Calculated properties

[DD-r²SCAN] zircon-type hafnium orthosilicate, complex formed by a Si-on-Hf antisite defect and a La-on-Hf substitution (Si_Hf–La_Hf), in its lowest form at each charge (remark: the pair may not be bound; not checked against measurements): ε(2−/3−) − Ev = 7.02 eV, pressure coefficient of the (-2/-3) transition level relative to the valence band maximum = 52 meV/GPa, pressure coefficient of the depth of the (-2/-3) charge transition level below the conduction band edge = -27 meV/GPa
[r2SCAN] HfZrO4 (hafnium zirconate) (Pc, monoclinic), Fe-on-Hf substitution (Fe_Hf), net spin 4 μB at charge +2 and 5 μB at charge +1, in a metastable form at charge +1 (remark: the same atoms are lower as another defect; the host itself traps this carrier about as well; this method missed its lab check): ε(2+/+) − Ev = 0.49 eV, Ec − ε(2+/+) = 3.97 eV
[r²SCAN+rVV10 with HSE06 band edges] stibnite antimony(III) sulfide, N at an interstitial site (N_i) (remark: a lower state may be missing; an unsure finite-size correction; a charge may not be stable): ε(5+/4+) − Ev = 0.41 eV, Ec − ε(5+/4+) = 1.42 eV
[DD-r²SCAN] theta-aluminium oxide, H at an interstitial site (H_i), net spin 0 μB at charge +1 and 1 μB at charge 0 (remark: one charge is never the lowest (negative U)): ε(+/0) − Ev = 6.56 eV, donor ionization energy (+/0) = 2.09 eV
[r²SCAN+rVV10 + SOC] O on N's site beside O on N's site in free-standing monolayer h-BN (remark: such values missed their lab check): ε(2+/+) − Ev = 0.31 eV, vacuum-referenced (+2/+1) charge transition level = -5.73 eV, ε(+/0) − Ev = 1.96 eV, vacuum-referenced (+1/0) charge transition level = -4.08 eV, acceptor ionization energy (0/−) = 4.90 eV, vacuum-referenced (0/-1) charge transition level = -1.14 eV
[G₀W₀@r²SCAN + r²SCAN+rVV10 relaxation energies] ZnMgSe2 (P-4m2, tetragonal), Pd-on-Mg substitution (Pd_Mg), an ordered alloy (remark: less sure for a partly filled d or f shell; a charge may not be stable; the host's gap may be too narrow; not converged with the cell's size; not checked against measurements): ε(−/2−) − Ev = 3.41 eV
[G₀W₀@r²SCAN + r²SCAN+rVV10 relaxation energies] Ge4SeS3 (P-1, triclinic), Ta at an interstitial site (Ta_i), an ordered alloy (remark: a lower state may be missing; spin-orbit coupling matters here, and is left out; less sure for a partly filled d or f shell; a charge may not be stable; not converged with the cell's size; not checked against measurements): ε(2+/+) − Ev = 0.86 eV, ε(+/0) − Ev = 1.03 eV
[HSE06] zinc-blende ZnSe (F-43m, cubic), As-on-Se substitution (As_Se), in its lowest form at each charge (remark: not checked against measurements): acceptor ionization energy (0/−) = 0.58 eV, pressure coefficient of the (0/-1) transition level relative to the valence band maximum = -10 meV/GPa, pressure coefficient of the depth of the (0/-1) charge transition level below the conduction band edge = 82 meV/GPa; vs experimental value: ZnSe (F-43m): defect level above the valence band = 105 meV (for As, acceptor, Se site, approximate)